Calculations on Au6AgBi5In4 (Fmmm) with HSE06 (remark: doubtful: the cell and its end members may not have kept one structure) yield an enthalpy of mixing ΔH_mix from the Pmmm end members Au3Ag3In2 and Au3Bi3In2 of 19.97 meV per atom. Calculations on Au3AgBi2In2 (Pmmm) with PET-OMat-S (machine-learned potential) (remark: doubtful: the cell and its end members may not have kept one structure) yield an enthalpy of mixing ΔH_mix from the Pmmm end members Au3Ag3In2 and Au3Bi3In2 of 35.22 meV per atom.